DFT results

the reaction Al(CH3CH(CH2)CH3)2* + Ni(tmeda)Cl2* → Al(CH3CH(CH2)CH3)2Cl* + Ni(tmeda)Cl* on Al/Ni-terminated NiAl(110), tmeda: tetramethylethylenediamine / optB88-vdW//rev-vdW-DF2 (remark: the same calculation in rev-vdW-DF2 missed its lab check; the path may rise further; only an estimate, as no saddle converged; further bonds break past the saddle) / activation energy relative to the separately adsorbed reactants: 0.24 eV
reaction Cu(iPr-amd)* + H* → Cu* + HiPr-amd* on Al/Cu-terminated η2-CuAl(001) (axes b < c < a), HiPr-amd: N,N'-diisopropylacetamidine, iPr-amd: N,N'-diisopropylacetamidinate / RPBE//rev-vdW-DF2 / activation energy relative to the separately adsorbed reactants: 1.44 eV
reaction Rh(EtCp)(chd)* + H* → Rh(chd)* + EtCpH* on Rh(211) precovered with 11.2 H per nm², 1.78 nm² cell, EtCpH: 1-ethylcyclopentadiene, chd: 1,3-cyclohexadiene / r²SCAN+rVV10//rev-vdW-DF2 (remark: the same calculation in rev-vdW-DF2 missed its lab check on clean surfaces' barriers; an earlier saddle may be higher; the slab's lower magnetic state isn't used) / activation energy relative to the separately adsorbed reactants: 0.81 eV
the reaction Hf(CH3)2Cp2* + H* → Hf(CH3)Cp2* + CH4* on Hf/N-terminated HfN(100) / r²SCAN+rVV10//rev-vdW-DF2 (remark: the same calculation in rev-vdW-DF2 missed its lab check; an adsorbed state has a lower form, perhaps behind a barrier; further bonds break past the saddle) / activation energy relative to the separately adsorbed reactants: 1.92 eV
reaction Mo(PhEt)2* + O* → Mo(PhEt)* + cyclo[C(CH2CH3)(O)CHCHCHCHCH]* on Mo(110) precovered with 9.1 O per nm², 1.75 nm² cell, PhEt: ethylbenzene / r²SCAN+rVV10//rev-vdW-DF2 (remark: the same calculation in rev-vdW-DF2 missed its lab check on clean surfaces' barriers; includes a transfer of charge that depends on the cell, and is probably overstated; the path may rise further; only an estimate, as no saddle converged) / activation energy relative to the separately adsorbed reactants: 1.72 eV
reaction Ru(chd)(CO)3* + O* → Ru(cyclo[CH2CHCHCHCHCH])(CO)3* + OH* on Ru(10-15) precovered with 5.9 O per nm², 1.69 nm² cell, chd: 1,3-cyclohexadiene / r²SCAN+rVV10//rev-vdW-DF2 (remark: the same calculation in rev-vdW-DF2 missed its lab check on clean surfaces' barriers; a ligand is bound by another atom than usual; the layer rearranges into a higher form than its reference, and a lower one may exist; an adsorbed state may be short-lived; the search may have missed a lower arrangement of the layer) / activation energy relative to the separately adsorbed reactants: 1.23 eV
the reaction TiF* + H* → Ti* + HF* on Si/Ti-terminated Ti5Si3(0001) / r²SCAN+rVV10//rev-vdW-DF2 (remark: the same calculation in rev-vdW-DF2 missed its lab check; run without spin, with rev-vdW-DF2's change with spin added; the program warned about an electronic state) / activation energy relative to the separately adsorbed reactants: 3.36 eV
Langmuir–Hinshelwood reaction between MoNI₃* and H* giving MoNI₂* and HI* on Mo/N-terminated beta-Mo₂N(001) / r²SCAN+rVV10//rev-vdW-DF2 (remark: the same calculation in rev-vdW-DF2 missed its lab check; the program warned about an electronic state; the barrier may be far too high, as the path may not begin at the reactant's lowest pose; the path's real top is probably higher; probably too high; only an estimate, as no saddle converged) / activation energy relative to the separately adsorbed reactants: 2.40 eV
step NiHCl* + H* → NiCl* + H₂* on Ni₂Al₃(101̄1) with Al termination / r²SCAN+rVV10//rev-vdW-DF2 (remark: the same calculation in rev-vdW-DF2 missed its lab check; the saddle is only one stage's, and another may be higher; DFT didn't follow the whole path; the top lies below the separated reactants or products) / activation energy relative to the separately adsorbed reactants: 0.81 eV
reaction Zr(CH3CH(CH2)CH3)Cp2Cl* + H* → ZrCp2Cl* + CH3CH(CH3)CH3* on Al-terminated D023-ZrAl3(110) / RPBE//rev-vdW-DF2 (remark: the saddle is only one stage's, and another may be higher; DFT didn't follow the whole path) / activation energy relative to the separately adsorbed reactants: 1.39 eV
reaction of Al(N(CH₃)₂)3* with Ti(CH₃)Cl₃* to form Al(N(CH₃)₂)3Cl* and Ti(CH₃)Cl₂* on Al-terminated Al₃Ti(110) / optB88-vdW//rev-vdW-DF2 (remark: the same calculation in rev-vdW-DF2 missed its lab check) / activation energy relative to the separately adsorbed reactants: 1.24 eV
surface step Al(CH₃)₃Cl* + Cu* → Al(CH₃)₂Cl* + Cu(CH₃)* on the Al/Cu-terminated (101) surface of θ-CuAl₂ / optB88-vdW//rev-vdW-DF2 (remark: the same calculation in rev-vdW-DF2 missed its lab check; the barrier may be too low, as DFT didn't follow the whole path; a lower minimum lies just before the saddle) / activation energy relative to the separately adsorbed reactants: 0.42 eV
*NH₃ + *Br → *NH₂ + *HBr on ScSi(010) (Sc/Si-terminated, cell axes c < a < b) / rev-vdW-DF2 (remark: this method missed its lab check; a lower minimum lies just before the saddle) / activation energy relative to the separately adsorbed reactants: 2.51 eV
Ta(CH₃)₃Cl₂* + Si* → Ta(CH₃)₃Cl* + SiCl* at the Si-terminated (101̄2) facet of TaSi₂ with 11.8 Si per nm² already preadsorbed, lateral cell area: 1.53 nm² / rev-vdW-DF2 (remark: this method missed its lab check on clean surfaces' barriers; the surface itself rearranges; the saddle has no imaginary mode on a rigid slab; the barrier may be too low, as DFT didn't follow the whole path; DFT didn't follow the whole path) / activation energy relative to the separately adsorbed reactants: 1.07 eV
the reaction ZrBr* + H* → Zr* + HBr* on Si-terminated ZrSi2(021) (axes c < a < b) / r²SCAN+rVV10//rev-vdW-DF2 (remark: the same calculation in rev-vdW-DF2 missed its lab check; the path's real top is probably higher; probably too high; only an estimate, as no saddle converged; the top lies below the separated reactants or products) / activation energy relative to the separately adsorbed reactants: 2.72 eV
reaction Co(tmeda)Cl₂* + SiI₃* → Co(tmeda)Cl* + SiClI₃* on Co/Si-terminated CoSi₂(110), tmeda: tetramethylethylenediamine / r²SCAN+rVV10//rev-vdW-DF2 (remark: the same calculation in rev-vdW-DF2 missed its lab check; close to its periodic image, so may depend on the cell's size; only an estimate, as no saddle converged; the top lies below the separated reactants or products) / activation energy relative to the separately adsorbed reactants: 0.33 eV
the reaction ScI3* + H* → ScI2* + HI* on Al/Sc-terminated Al3Sc(111) precovered with 10.3 H per nm², 1.16 nm² cell / optB88-vdW//rev-vdW-DF2 (remark: the same calculation in rev-vdW-DF2 missed its lab check on clean surfaces' barriers; the path's real top is probably higher; only an estimate, as no saddle converged) / activation energy relative to the separately adsorbed reactants: 2.47 eV
the reaction SiH4* + I* → SiH3* + HI* on Si-terminated NbSi2(10-12) precovered with 5.2 I per nm², 1.53 nm² cell / RPBE//rev-vdW-DF2 (remark: the layer rearranges into a higher form than its reference, and a lower one may exist; the barrier may be too high, as the path starts above the reactants' lowest state) / activation energy relative to the separately adsorbed reactants: 2.39 eV
the reaction Al(CH3CH(CH2)CH3)3Cl* + Co(tmeda)Cl* → Co(CH3CH(CH2)CH3)(tmeda)Cl* + Al(CH3CH(CH2)CH3)2Cl* on Al/Co-terminated CoAl(110), tmeda: tetramethylethylenediamine / optB88-vdW//rev-vdW-DF2 (remark: the same calculation in rev-vdW-DF2 missed its lab check; only an estimate, as no saddle converged) / activation energy relative to the separately adsorbed reactants: 2.05 eV
the reaction Ru(C2H5)F4* + H* → RuF4* + C2H6* on Al/Ru-terminated RuAl(110) / r²SCAN+rVV10//rev-vdW-DF2 (remark: the same calculation in rev-vdW-DF2 missed its lab check; the energy of spin polarization is rev-vdW-DF2's; only an estimate, as no saddle converged; the slab's lower magnetic state isn't used) / activation energy relative to the separately adsorbed reactants: 2.21 eV
reaction Ir(CH2CHCHCH2)(Cp)* + O* → Ir(CH2CHCHCH2)* + cyclo[CH(O)CHCHCHCH]* on Ir(111) precovered with 7.4 O per nm², lateral cell area: 1.61 nm² / RPBE//rev-vdW-DF2 (remark: the barrier may be too high, as the path starts above the reactants' lowest state; the path may rise further; only an estimate, as no saddle converged) / activation energy relative to the separately adsorbed reactants: 2.58 eV
reaction RhCl(CO)2* + H* → Rh(CO)2* + HCl* on Si-terminated MnP-type RhSi(011) (axes b < a < c) precovered with 12.6 H per nm², lateral cell area: 1.58 nm² / optB88-vdW//rev-vdW-DF2 (remark: the same calculation in rev-vdW-DF2 missed its lab check on clean surfaces' barriers; the layer rearranges into a higher form than its reference, and a lower one may exist; it may split as it lands) / activation energy relative to the separately adsorbed reactants: 1.31 eV
elementary step cyclo[CCH(O)CHCHCH]* + O* -> cyclo[C(O)CCHCHCH]* + OH* on the Cu(111) surface / RPBE//rev-vdW-DF2 / activation energy relative to the separately adsorbed reactants: 0.58 eV
the reaction IrF2* + H* → IrF* + HF* on Si-terminated IrSi(011) (axes b < a < c) precovered with 10.2 F per nm², 1.57 nm² cell / r²SCAN+rVV10//rev-vdW-DF2 (remark: the same calculation in rev-vdW-DF2 missed its lab check on clean surfaces' barriers; the surface itself rearranges; the layer rearranges into a lower form than its reference; an adsorbed state may be short-lived; the layer has a lower arrangement that the search missed; the search may have missed a lower arrangement of the layer; may include a further rebuilding of the surface; the top lies below the separated reactants or products) / activation energy relative to the separately adsorbed reactants: 0.43 eV